DFT results

1. Mo(NMe2)4 adsorbed on bare θ-TaN(0001), ending in Ta, coverage 1.12 per nm², reacted: split into MoC6H18N3 (on Ta) and C2H6N (on Ta), 1 Mo-N bond opened: vdW-DF2 (remark: the same calculation in r2SCAN+rVV10 missed its lab check; the surface is metastable, as it has a lower form; other products may be lower) adsorption energy with surface reaction, referenced to the gas-phase molecule (exothermic negative) -3.51 eV
2. gas-phase electron-impact dissociative ionization Zn(GeH3)Cl + e⁻ → Cl⁺ + Zn(GeH3) + 2e⁻: r2SCAN-D4//ωB97X-D3(BJ) (remark: not checked against measurements) thermodynamic threshold energy at 0 K 17.56 eV
3. amorphous mixed oxide of indium, gallium and zinc in the atomic proportions 1:2:1, O atom (bonded to 3 Ga; 3.13 Å from the defect) at interstitial H (charge -1; as H on metal; nearest metals Zn at 1.8 Å, In at 1.9 Å, Zn at 2.8 Å, Ga at 3.0 Å and Zn at 3.2 Å): LAK on r2SCAN geometries (remark: such values missed their lab check; a learned potential made the glass; usually not the lowest form at this charge; includes a lasting rearrangement of the glass) ¹⁷O QCC (C_Q) 4.42 MHz
4. H-terminated Si(111) (one H per surface Si atom), ordered monolayer of the alkene C10H20 (Si-H* + R-CH=CH2 → Si-CH2CH2R*, R = octyl), packing density 5.21 molecules/nm², 2 per supercell: rev-vdW-DF2 (remark: not checked against measurements) grafting energy per molecule from the vapour onto the ungrafted surface (favourable when negative) -1.48 eV, area-normalised energy of reaction between the uncoated substrate and the vapour (negative when exothermic) -7.7 eV/nm²
5. PdBi (P63/mmc, No. 194), monocrystalline, zero surface specularity, mean over crystallographic orientations: r2SCAN + spin-orbit coupling + a Boltzmann size-effect model (remark: not checked against measurements; its bulk resistivity comes from a calculation that missed its lab check) film resistivity ρ at t = 5 nm, T = 295 K 26.8 μΩ-cm, film resistivity ρ at t = 10 nm, T = 295 K 20.7 μΩ-cm, film resistivity ρ at t = 20 nm, T = 295 K 17.5 μΩ-cm, film resistivity ρ at t = 50 nm, T = 295 K 15.6 μΩ-cm
6. surface reaction SiI3N(C(CH3)(NCH3))(CH3)(ads) → Me-amd(ads) + SiI3(ads) on δ-Ni2Si(100) (Ni termination, b < a < c), Me-amd: N,N'-dimethylacetamidinate: r2SCAN+rVV10//rev-vdW-DF2 (remark: the same calculation in rev-vdW-DF2 missed its lab check; a lower, chelated state may have been missed; the path may rise further; only an estimate, as no saddle converged; further bonds break past the saddle) activation energy from the adsorbed reactant 0.09 eV
7. gas-phase dissociative electron attachment e⁻ + BCl2(OtBu) → BCl(OtBu) + Cl⁻: PBE0-D3(BJ)//ωB97X-D3(BJ) (remark: not checked against measurements) thermodynamic threshold energy at 0 K 1.46 eV
8. beta-Si3N4, germanium-on-silicon substitution, orientationally averaged, -2 charge state, Ge displaced on relaxation into an interstitial–vacancy-like pair, without phonon–carrier scattering: PBEsol (partly with r2SCAN force constants) + T-matrix and Boltzmann transport (remark: the same calculation in r2SCAN missed its lab check on dopants that give free carriers; the defect's scattering is probably a little low; may not be converged in the phonon mesh; this method makes the pure crystal's conductivity far too high; a defect's relative effect may be much too large) defect density required to reduce the lattice thermal conductivity by 10% at 300 K 3.7e+18 cm^-3, defect density required to reduce the lattice thermal conductivity by 50% at 300 K 5.6e+19 cm^-3
9. Si2Cl6 adsorbate on CoSi2(111), Si-terminated: rev-vdW-DF2 ΔZPE of adsorption 0.02 eV, net Bader charge of the adsorbate -0.06 e, work-function difference between the surface with and without the adsorbate, one adsorbate per 1.12 nm² -0.12 eV, highest-frequency harmonic mode of the adsorbate 585 cm⁻¹
10. a-Ga2O3, Ga atom (bonded to 5 O; 2.64 Å from the defect) at an O vacancy holding two H (charge +2; as one H on metal and a hydroxyl; the missing O was bonded to 4 Ga; nearest metals Ga at 1.8 Å, Ga at 2.1 Å, Ga at 2.2 Å, Ga at 2.4 Å and Ga at 3.3 Å): HSE06 on r2SCAN geometries (remark: such values missed their lab check; a learned potential made the glass) ⁷¹Ga NMR quadrupolar coupling parameter C_Q -15.7 MHz
11. bare a-InGaZnO4, Si atom (in H2ISi; bonded to 2 H and I, and to O of the surface) of reacted SiH2I2 (split into H2ISi (on O) and I (on Zn)), 0.86 nm⁻² coverage: HSE06 ΔSCF on r2SCAN+rVV10 geometries (remark: not checked against measurements; one small patch, and a learned potential made the glass; other products may be lower) chemical shift of the silicon 2p3/2 binding energy relative to Si with 2 H and 2 I neighbours in SiH2I2 vapour -0.66 eV
12. second intermediate in the aqueous cleavage of the Sn-O bond of Sn(OH)3-OSn(OH)3 (a cluster model of SnO2) by HO2⁻ (keeping its O-O bond), 3 further explicit waters, etchant at 1 mol/L, a path on which the metal first binds the new group; at this point: with the bond whole and a new group other than water on the metal: ωB97M-V/SMD//B3LYP-D4 Wiberg bond index of the Sn–O bond to the leaving group 0.48, q_IAO(central Sn) 1.97 e, IAO charge on the leaving O -0.85 e
13. amorphous mixed oxide of indium, gallium and zinc in the atomic proportions 2:1:3, O atom (bonded to 4 Zn; 2.68 Å from the defect) at interstitial H (charge -1; as H on metal; nearest metals Ga at 1.7 Å, Zn at 2.0 Å, Zn at 2.4 Å, Zn at 2.8 Å and Zn at 3.2 Å): HSE06 on r2SCAN geometries (remark: such values missed their lab check; a learned potential made the glass; usually not the lowest form at this charge) ¹⁷O QCC (C_Q) 2.05 MHz
14. clean TiN(100), reaction Ru(EtCp)(dmpd) → Ru(dmpd)* + EtCp* (Ru(EtCp)(dmpd) = (2,4-dimethylpentadienyl)(ethylcyclopentadienyl)ruthenium) at a full inhibitor layer of pyridine (bound by pyridine → C5H4N* + ½ H2; 4.5 per nm²), less one molecule per cell,, 1.78 nm² supercell: optB88-vdW//r2SCAN+rVV10 (remark: not checked against measurements; from a constrained structure, not a true saddle; its electronic state is in doubt) surface reaction barrier starting from the adsorbed state 6.29 eV
15. interstitial O2 molecule in a-InGaZnO of composition In:Ga:Zn = 1:1:2, averaged over sites lining the voids: HSE06 (relaxed in HSE06) (remark: a learned potential made the glass; not checked against measurements, and a related check on crystals missed) effective correlation energy U 0.06 eV
16. BH2Cl* on Mo(321): detailed balance with unit sticking on rev-vdW-DF2 (remark: this method missed its lab check on binding energies; some starts fell apart, so it may be short-lived) log10 of the desorption rate constant in s⁻¹ at 200 °C -10.8, log10 of the desorption rate constant in s⁻¹ at 300 °C -5.9, log10 of the desorption rate constant in s⁻¹ at 400 °C -2.6